DFT results

Compound; Case; Functional; Remark; ¹⁷O quadrupolar coupling constant C_Q [MHz]
low-density amorphous structure of InGaZnO4 at 4.75 grams per cubic centimetre; "O atom (bonded to 1 In and 2 Zn; 2.87 Å from the defect) at an O vacancy (charge 0; the missing O was bonded to 1 Ga and 2 Zn; nearest metals Ga at 1.5 Å, Zn at 1.7 Å, Zn at 2.8 Å, In at 3.1 Å and Ga at 3.6 Å)"; HSE06 on r²SCAN geometries; "such values missed their lab check; a learned potential made the glass"; 5.62